At the LAK on r²SCAN geometries level, an O atom (bonded to 2 Ga and 1 Zn; 3.70 Å from the defect) at interstitial H (charge -1; as a hydroxyl; nearest metals Ga at 2.5 Å, Ga at 2.7 Å, In at 2.8 Å, Ga at 3.2 Å and Zn at 3.2 Å) in amorphous form of InGaZnO₄ (remark: such values missed their lab check; a learned potential made the glass; it may ionize in a larger cell; metals trap two of the electrons, and in HSE06 such forms are almost never as stable as charge +1; includes a lasting rearrangement of the glass) shows a ¹⁷O QCC (C_Q) of 4.00 MHz.